## Ti2GaN [P63/mmc], Bi substituting for Ti, 1 in 16
HSE03 results
near-Fermi-level density of states (DOS, window half-width ≈ 0.4 eV): 0.375 states/eV per atom

## (100)-oriented Na2BaSiSe4 surface [I-42m, no. 121], 3.7 Å thick film
HSE06 results
EA: 3.33 eV

## (100)-oriented Rb2AgVSe4 surface [Fddd, no. 70], 7.4 Å thick film
HISS results
remark: doubtful
EA: 4.16 eV

## (100)-oriented Hf3CoGe2 surface [Pnma, no. 62], 10.5 Å thick film
PBEsol results
electron work function: 4.21 eV

## Ta3V3RhNi [R3, no. 146]
r2SCAN results
near-Fermi-level density of states (DOS, window half-width ≈ 0.4 eV): 0.944 states/eV per atom
Voigt–Reuss–Hill shear modulus: 102.1 GPa
polycrystalline Young's modulus (Hill): 265.6 GPa
mixing enthalpy with respect to Pm-3 V6RhNi and Pm-3 Ta6RhNi: 22.70 meV per atom
Poisson's ratio (Voigt–Reuss–Hill average): 0.300
longitudinal wave speed cL in a polycrystal: 5.456 km/s

## Sr2CuGaO3S [P4/nmm, no. 129]
r2SCAN results
ΔEf: -2.22 eV/atom

## tetragonal calcium titanium oxide perovskite
MACE-MPA-0 (machine-learned potential) results
ΔEf: -3.28 eV/atom
experimental value: CaTiO3 (orthorhombic perovskite, Pnma): formation enthalpy -1660.6 kJ/mol (298 K)

## CaGeO3 (calcium metagermanate) [R-3, no. 148], (11-20) slab, 10.3 Å thick film
rigid-ion Morse (force field) results
γ_surf: 1.36 J/m²